formula  space group  case  functional  result
HfZrTi4N6  Pm  -  PBEsol  ΔE$_{f}$ -1.92 eV atom⁻¹
YTiSi  P4/nmm  -  PET-OMat-S (machine-learned potential)  ΔE$_{f}$ -0.68 eV atom⁻¹
RuSeTe(100)  Pmn2$_{1}$  9.8 Å thick film  r2SCAN  ionization energy 5.03 eV
HfTa7C5  R3m  -  PBEsol  crystallographic density D$_{x}$ 14.71 g cm⁻³; mean nearest-neighbor separation 2.173 angstrom; lattice parameter a 6.237 angstrom; lattice parameter c 15.13 angstrom; average distance d$_{avg}$ from Hf to the 3 nearest atoms 2.245 angstrom; average distance d$_{avg}$ from Ta to the 3 nearest atoms 2.173 angstrom
CrB(001)  Cmcm  5.8 Å thick film  r2SCAN  density of states within about 0.2 eV of the Fermi energy 0.540 states/eV per atom; spin polarization near the Fermi level 19.49 %; largest local spin magnetic moment μ$_{spin}$ 1.808 μB
GeSb2SeTe3  R3m  -  vdW-DF-cx  mean atomic volume 30.1 Å^3/atom
Sn3SeS5  R3  sheet, 1 layer  HSE06  computed E$_{g}$^dir 2.495 eV
fcc Cu  -  -  r2SCAN  density of states within about 0.4 eV of the Fermi energy 0.283 states/eV per atom
TaNiAl$_{2}$(100)  I-4m2  7.5 Å thick film  PBE  WF 4.10 eV
BaZnAsF  P4/nmm  O replacing F, 12.5% O-doped  PBEsol  lattice parameter a 4.184 angstrom; lattice parameter c 9.608 angstrom; mean distance between the dopant and its 4 nearest neighbours 2.480 angstrom; relative change in volume per atom 0.988 %
Ga2Al3As5  -  (100) film, about 8 Å thick ({110} on the underlying cubic axes), with P for the outermost As  PBE  E$_{vac}$ − E$_{CBM}$ 4.13 eV
Pt$_{2}$Pd$_{4}$Si$_{3}$  Amm2  Zn replacing Pd (site 1 of 3), 1/16 substitution  PBEsol  lattice parameter a 3.518 angstrom; length of lattice vector b 11.23 angstrom; lattice parameter c 6.432 angstrom; mean distance between the dopant and its 4 nearest neighbours 2.544 angstrom; relative change in volume per atom 0.181 %
YP(001)  Fm-3m  22.4 Å thick film  PBE  WF 4.16 eV
CdHfO$_{3}$  Cm  -  revPBE  mean atomic volume 13.2 Å^3/atom
ordered Sn$_{0.25}$Si$_{1.25}$Ge$_{0.5}$C  P1  neutral Sn antisite on the Si site (site 1 of 5), 24-atom host supercell, chemical potentials taken from the elemental phases  LDA  formation energy 0.63 eV
TiAs(11-20)  P6$_{3}$/mmc  7.3 Å thick film  PBE  WF 4.38 eV